Computed values

When TiNb2V in F-43m is calculated with OFR2, the energy of formation is 0.09 eV/atom.

We ran DFT (PBEsol) on Ta3Te in Pm-3n and found that its energy of formation is 0.02 eV/atom.

When NiPtSi in P4/nmm is calculated with DFT (r2SCAN), the energy of formation is -0.66 eV/atom.

When AgAl3Ga2Mg3 in P-62m is calculated with r2SCAN+SOC, the energy of formation is -0.13 eV/atom.

We ran RPA@r2SCAN on zinc germanate in I-42m and found that its energy of formation is -1.78 eV/atom.

When potassium tellurate in I4/mmm is calculated with DFT (r2SCAN), the energy of formation is -1.54 eV/atom.

When NbRu3 in I4/mmm is calculated with AM05 (remark: doubtful: it includes the strain energy of another functional's geometry), the energy of formation is -0.06 eV/atom.

When AuRhCuZn in F-43m is calculated with WC, the energy of formation is -0.18 eV/atom.

When Cs2FI3V in Immm is calculated with AM05, the energy of formation is -1.58 eV/atom.

When GaMg2NaO4 in I-42m is calculated with DFT (r2SCAN), the energy of formation is -2.42 eV/atom.

When B4VZr in Immm is calculated with PET-OMat-S (machine-learned potential), the energy of formation is -0.77 eV/atom.

When Ba2Zn3 in R-3m is calculated with DFT (PBEsol), the energy of formation is -0.07 eV/atom.